{"formula": "Mo", "sg": "Im-3m", "case": "calcium diffusion by exchange with a vacancy, on the Mo sublattice, in a pair with one Mo vacancy", "xc": "DFT-r2SCAN", "Bader atomic charge of calcium in the transition-state configuration [e]": 1.08, "magnetic moment of Ca at the transition state [μB]": 0, "transition-state relaxation volume [Å³]": 0.7, "nearest calcium-molybdenum distance at the transition state [Å]": 2.78}